At the PBEsol level, the point defect Se_S in ordered Mg0.25Zn0.75S0.25Te0.75 (Amm2) (1 in 4) shows an energy of substitution of -0.04 eV.

At the r2SCAN level, the point defect Ta_Mo (site 1 of 2) in ordered NbW0.25Mo0.75 (P4/mmm) (1 in 12) shows an energy of substitution of 0.29 eV.

According to r2SCAN, the point defect Sn_Ge (next to 2 Co and 4 Fe) in iron cobalt germanide (Fe5CoGe6) (P2/m) (1 in 12) (remark: doubtful: the cells may be in different spin or electronic states, so their differences needn't come from the stated change) has an energy of substitution of 0.12 eV.

At the SevenNet-l3i5 (machine-learned potential) level, the point defect La_Zr in AlB2-type zirconium diboride (1 in 8) shows an energy of substitution of 3.46 eV.

According to BEEF-vdW, the point defect Lu_Mo (site 1 of 2) in β′-molybdenum trioxide (1 in 8) (remark: doubtful: it includes the strain energy of another functional's geometry) has an energy of substitution of 2.00 eV.

According to r²SCAN+D3(BJ)+SOC, the point defect Ir_Nb in 2H-niobium disulfide (1 in 8) (remark: doubtful: it includes the strain energy of another functional's geometry) has an energy of substitution of 1.90 eV.

According to optB88-vdW, the point defect Se_S (site 1 of 2) in niobium sulfide (Nb2S) (C2/m) (1 in 12) (remark: doubtful: it includes the strain energy of another functional's geometry) has an energy of substitution of 0.90 eV.

According to PET-MAD-S 1.6 (machine-learned potential), the point defect Sb_P in Al5GaPAs5 (Pmm2) (1 in 4) has an energy of substitution of 0.97 eV.

According to PBEsol, the point defect Ge_As (site 2 of 2) in cesium molybdenum arsenide (Cs2Mo3As3) (P-6m2) (1 in 12) has an energy of substitution of 1.11 eV.

At the SevenNet-l3i5 (machine-learned potential) level, the point defect S_Se in manganese nickel selenide (MnNi3Se4) (P-43m) (1 in 16) shows an energy of substitution of -0.37 eV.

At the r²SCAN+rVV10 level, Co substituting for Cu in MoCuAl4 (P4/mmm) (1 in 4) shows an energy of substitution of 0.14 eV.

At the PBEsol level, the point defect Mg_Mo in tantalum molybdenum nitride (TaMoN) (P4/nmm) (1 in 8) shows an energy of substitution of 1.87 eV.